Calculated properties

An O atom (bonded to 1 Ga and 2 Zn; to 1 Ga and 3 Zn without the defect; 2.88 Å from the defect) at an O vacancy (charge +2; the missing O was bonded to 1 Ga and 3 Zn; nearest metals Ga at 2.3 Å, Zn at 2.6 Å, Zn at 3.1 Å, Zn at 3.5 Å and Ga at 3.6 Å) in InGaZnO4 (amorphous, low density, 5.53 g/cm³) was studied in r²SCAN (remark: such values missed their lab check; a learned potential made the glass), where its ¹⁷O NMR quadrupolar coupling parameter C_Q equals 3.88 MHz and its asymmetry parameter of the nuclear quadrupole interaction equals 0.12.